Calculated properties

slab model of the orthorhombic Pca21 HfO2 (001) surface (free-standing, 4 cation layers), polar axis c, with 2 H2O taken up on each face per 26 Å² cell | r2SCAN+rVV10 (remark: not checked against measurements; it may have no barrier to the lower form; only metastable) | effective coordination number in cation layer 1, counted from the positively polarized surface 6.7 | effective coordination number in cation layer 2, counted from the positively polarized surface 6.4 | effective coordination number in cation layer 3, counted from the positively polarized surface 6.5 | effective coordination number in cation layer 4, counted from the positively polarized surface 6.7